DFT results

Ba2CoO4 (0 0 1) (Pnma, #62), top layer Ba, then 2 O, from the bulk band edges
functional: r2SCAN+U
electron affinity: 2.2 eV

lithium ammonium sulfate (NH4LiSO4) (Pna21, #33), (0 1 0) slab, top layer H, then H, NO and 2 H, from the bulk band edges
functional: DFT-HSE06
electron affinity: 0.1 eV

Y2SnSe4 (1 0 0) (C2/m, #12), top layer half a layer of Sn, then Se, from the bulk band edges
functional: r2SCAN+rVV10
electron affinity: 3.7 eV

LiLa2IrO6 (0 1 0) (P21/c, #14), top layer O, then O, from the bulk band edges
functional: DFT-HSE06
electron affinity: 4.5 eV

BaCoN3 (0 0 1) (C2/m, #12), top layer N, then N and Ba, from the bulk band edges
functional: DFT-HSE06
electron affinity: 2.5 eV

ilmenite-type CuVO3 (0001) (R-3, #148), top layer Cu, then 3 O, from the bulk band edges
functional: DFT-HSE06
electron affinity: 4.0 eV

AgZn2AlSe4 (1 1 0) (I-42m, #121), top layer AgAlSe2, then Se, from the bulk band edges
functional: DFT-HSE06
electron affinity: 4.0 eV

alpha-strontium metasilicate (1 1 -1) (C2/c, #15), top layer half a layer of O, then SiO, half a layer of O and Sr, from the bulk band edges
functional: DFT-HSE06
electron affinity: 1.5 eV